ordered GeSe₀.₈Te₀.₂ [C2/m, No. 12] by optB88-vdW (remark: doubtful: it includes the strain energy of another functional's geometry) → E_form -0.20 eV per atom